Calculated properties

HSE gives the RbAgO2 (100) surface (space group Cmcm) (11.6 Å thick film) a calculated direct gap Eg,dir of 2.647 eV.

r²SCAN gives YAl3N4 (space group Pm-3m) a cell volume per atom of 10.3 Å^3/atom.

r2SCAN+rVV10 gives Ti4AuGaC2 (space group P-6m2) a density of states within about 0.4 eV of the Fermi energy of 0.532 states/eV per atom.

MACE-MPA-0 (machine-learned potential) gives ScHfRuCo (space group F-43m) a G_Hill of 76.07 GPa, an E_VRH of 196.2 GPa, a C11 of 276.7 GPa, a C12 of 94.29 GPa, a C44 of 67.37 GPa and a Poisson's ratio νH in the Hill approximation of 0.289.

GGA-PBEsol predicts that a (001) slab of TiTa2W8 (about 14 Å thick, orientation given in the ordered crystal's axes, with molybdenum in place of the outermost tungsten) has a vacuum work function of 3.93 eV.

r²SCAN predicts that TiWCo6Al4 (space group Pmmm) has a density of states within about 0.4 eV of the Fermi energy of 0.356 states/eV per atom, a spin polarization ratio near the Fermi energy of 62.24 % and a maximum local spin moment of 1.229 μ_B.

r²SCAN predicts that a neutral vacancy on the Pd sublattice (V_Pd) (site 3 of 4) in Pt2Pd8Bi (space group P-1) (33-atom supercell) has a density of states within about 0.4 eV of the Fermi energy of 1.136 states/eV per atom.

SOGGA gives Nb2Mn3Ge (space group P63/mmc) a density of states within about 0.4 eV of the Fermi energy of 1.073 states/eV per atom, a spin polarization ratio near the Fermi energy of 45.52 % and a maximum local spin moment of 1.220 μ_B.

MACE-MPA-0 (machine-learned potential) gives SrAuAg (space group P-6m2) a lowest ω_opt(Γ) (< 0 if imaginary) of 57.27 cm^-1.

PET-OMAD-S (machine-learned potential) gives the KCNSe (010) surface (space group Pbcm) (16.7 Å thick film) an E_surf of 0.17 J/m^2.

r²SCAN gives W3MoSe5Te3 (space group P1) a calculated largest gap near EF of 1.022 eV and a calculated occupied-unoccupied gap of 1.022 eV.

HSE predicts that the Ba2NbN3 (001) surface (space group C2/c) (13.1 Å thick film) has an E_vac − E_CBM of 1.27 eV.

r2SCAN+SOC predicts that the BaPdZn2 (11-20) surface (space group R3m) (6.6 Å thick film) has a density of states within about 0.2 eV of the Fermi energy of 0.538 states/eV per atom.

TASK gives a (010) film of HgGa2Se2 (about 9 Å thick ({11-20} on the underlying hexagonal axes), with Te for the outermost Se) an E_vac − E_VBM of 4.92 eV.

HSE gives Na4In4As3P (space group P1) a formation energy per atom of -0.42 eV/atom.

DSH predicts that a neutral vacancy on the I sublattice (V_I) (site 1 of 2) in NaIn2BiI6 (space group R3) (30-atom supercell) has a calculated largest gap near EF of 2.083 eV, a calculated occupied-unoccupied gap of 2.083 eV, a total magnetic moment per cell of 1 μ_B and a maximum local spin moment of 0.491 μ_B.